DFT results

According to DFT-r2SCAN, a (30-31)-oriented manganese monogermanide surface [P6/mmm] has a vacuum work function of 4.52 eV.